1. isolated neutral P–Ge atom pair, lowest state found, V(r)/(Z_1Z_2e²/4πε_0r): scalar-relativistic r2SCAN (remark: not checked against measurements) screening function (0.5 Å apart) 0.0689, screening function (0.6 Å apart) 0.0466, screening function (0.7 Å apart) 0.0307, screening function (0.8 Å apart) 0.0209, screening function (0.9 Å apart) 0.0147, screening function (1 Å apart) 0.0105